Compound  Space group  Case  Method  Remark  Result
molybdenite (molybdenum disulfide)  #194  defect pair of a chlorine-on-sulfur substitution and a titanium-on-molybdenum substitution, 2H polytype, at the measured lattice, charge -1  r²SCAN  -  ⟨q_Bader⟩ over 3 S atoms at 2.5 Å from the defect centre -0.74 e; ⟨q_Bader⟩ over 2 Mo atoms at 2.6 Å from the defect centre 1.21 e; average Bader charge of 2 S atoms 3.4 Å from the defect center (lower-valued of 2 types at that distance) -0.72 e; average Bader charge of 2 S atoms 3.4 Å from the defect center (higher-valued of 2 types at that distance) -0.64 e; ⟨q_Bader⟩ over 2 Mo atoms at 3.4 Å from the defect centre 1.22 e; ⟨q_Bader⟩ over 2 Mo atoms at 4.1 Å from the defect centre 1.22 e
non-crystalline In–Ga–Zn oxide with [In]:[Ga]:[Zn] = 1:1:4  -  O atom (bonded to 2 In and 2 Zn at 1.96 to 2.19 Å), defect-free, quenched sample 5  HSE06 on r2SCAN geometries  such values missed their lab check; a learned potential made the glass  electric quadrupole coupling constant C_Q of the O-17 nucleus -1.94 MHz
gaseous TeI4  -  name: tellurium tetraiodide  G0W0@ωB97X-D3(BJ)//ωB97X-D3(BJ)  not checked against measurements  ionization energy of occupied level 8, counted from the highest, degenerate levels grouped 13.0 eV; ionization energy of occupied level 9, counted from the highest, degenerate levels grouped 13.6 eV; ionization energy of occupied level 10, counted from the highest, degenerate levels grouped 19.2 eV; ionization energy of occupied level 11, counted from the highest, degenerate levels grouped 20.6 eV; ionization energy of occupied level 12, counted from the highest, degenerate levels grouped 20.8 eV; ionization energy of occupied level 13, counted from the highest, degenerate levels grouped 22.1 eV
excess Ti atom dissolved in fluorosilicate glass (SiOF) at 7% F  -  Fermi level at mid-gap  HSE06 on r2SCAN geometries  not checked against measurements; the glass is a bond-switching model  energetically favoured charge state 2 e
formation of solid TiSi₂ from TiF₄(g) and 6 SiH₃Cl(g) with release of SiF₄(g), 3 SiH₂Cl₂(g) and 6 H₂(g)  -  -  ωB97M(2) with measured sublimation enthalpies and rev-vdW-DF2's formation energy of the solid  the same calculation in ωB97M-V missed its lab check  ΔH(298 K) of reaction -2.51 eV
antipolar orthorhombic (Pbca) HfO2 with Sn on 6.25% of the cation sites  -  clamped to the polar phase's (111) plane at -2% biaxial strain, in its own lowest orientation, one quasi-random Hf30Sn2O64 cell  r²SCAN  not checked against measurements  shortest cell edge in the pseudocubic setting 4.973 Å; intermediate pseudocubic lattice parameter 5.029 Å; max(apc, bpc, cpc) 5.196 Å
non-crystalline In–Ga–Zn oxide with [In]:[Ga]:[Zn] = 5:1:3  -  O atom (neighbours In at 2.07 Å (which has 5 O), In at 2.18 Å (6 O), In at 2.23 Å (5 O), In at 2.47 Å (6 O)), defect-free, quenched sample 6, 1 eV broadening, energy scale calibrated to ZnO's measured peak  r2SCAN with half a core hole  not checked against measurements; a learned potential made the glass  O K-edge XANES peak height (absolute cross section, peak 1 of 5) 1.04 Mb; oxygen K-edge photoabsorption cross section at peak 2 of 5 0.81 Mb; O K-edge absorption cross section at the 3rd of 5 peaks 0.89 Mb; σ_peak (O K-edge, peak 4 of 5) 0.41 Mb; σ_peak (O K-edge, peak 5 of 5) 0.44 Mb
hydroxylated hexagonal La₂O₃(0001) surface with 10.0 OH/nm²  -  reaction OH* + phenol → OPh* + H2O (surface group's replacement), 1.20 nm² cell  ωB97M-V//r2SCAN+rVV10  not checked against measurements; a barrierless path may exist; a higher saddle may lie on the way; the product isn't quite the equation's; the saddle covers only a later part of the step  activation barrier, largest rise from a minimum to a saddle 0.06 eV; ETS relative to separated reactants -1.01 eV; max(Ej − Ei) over all states i and later states j of the reaction path, including the desorbed state 0.57 eV